{"formula": "monoclinic SnW₂O₈", "sg": "P2/c", "case": "holes", "xc": "r2SCAN with spin–orbit coupling", "remark": "The holes are so heavy that they may hop rather than move in bands, which the calculation assumes", "peak τ-scaled power factor σS²/τ at 300 K [×10¹⁰ W/(m K² s)]": 15, "peak τ-scaled power factor σS²/τ at 600 K [×10¹⁰ W/(m K² s)]": 19, "peak τ-scaled power factor σS²/τ at 900 K [×10¹⁰ W/(m K² s)]": 19}
{"formula": "monoclinic ordered Bi₂Te₁.₅Se₁.₅", "sg": "Cm", "case": "electrons", "xc": "r2SCAN with spin–orbit coupling", "remark": "The undoped crystal's own electrons and holes change the coefficient by 10 μV/K or more up to 10¹⁸ per cm³ at 300 K, up to 10¹⁹ at 600 K and up to 10²⁰ at 900 K, and the second set's often at heavier doping and lower temperature too. Those values hang on the gap, and on giving electrons and holes the same relaxation time. r2SCAN usually makes a gap too narrow. HSE06 gives these bands a gap of 0.21 eV", "maximum power factor per unit relaxation time (PF/τ) for Seebeck magnitudes ≥ 100 μV/K at 900 K [×10¹⁰ W/(m K² s)]": 14}